Crystal, Space group, Theory, Volume [Å³ per atom]
tetragonal sodium uranium fluoride Na3UF8, No. 139, r2SCAN+U, 13.1